{"compound": "amorphous Si3N4 with 4.3 NH2 and 4.3 NH per nm²", "system": "reaction N-H* + AlCl3 → N-AlCl2* + HCl, 1.16 nm² cell, gas at 10 Pa", "method": "transition-state theory on ωB97M-V//r2SCAN+rVV10", "remark": "not checked against measurements; its edge-sharing tetrahedra may be unusually reactive; one patch of a glass that a learned potential made; the adsorbed by-product has given its proton to another atom; the slab has a lower form", "Arrhenius activation energy of desorption of the gaseous product (250 °C) [eV]": 0.68, "log10 of the rate constant of desorption of the gaseous product in s⁻¹ (250 °C)": 9.9}
{"compound": "methylated amorphous SiO2 as a model for SiOCH, with 2.8 Si–CH3 nm⁻² and 1.4 OH nm⁻²", "system": "reaction O-H* + EtI → O-C2H5* + HI (EtI = iodoethane), lateral cell area 1.45 nm², under 10 Pa of gas", "method": "transition-state theory on optB88-vdW//r2SCAN+rVV10", "remark": "not checked against measurements; one patch of a glass that a learned potential made; the slab may have a lower form", "Arrhenius activation energy of desorption of the gaseous product (250 °C) [eV]": 0.25, "log10 of the rate constant of desorption of the gaseous product in s⁻¹ (250 °C)": 12.7}
{"compound": "OH-terminated amorphous Al2O3 (7.2 OH nm⁻²)", "system": "reaction OH* + FC6H4NH2 → C6H5FN* + H2O, lateral cell area 1.11 nm², under 10 Pa of gas", "method": "transition-state theory on optB88-vdW//r2SCAN+rVV10", "remark": "not checked against measurements; one patch of a glass that a learned potential made; the slab has a lower form", "Arrhenius activation energy of desorption of the gaseous product (250 °C) [eV]": 0.38, "log10 of the rate constant of desorption of the gaseous product in s⁻¹ (250 °C)": 11.9}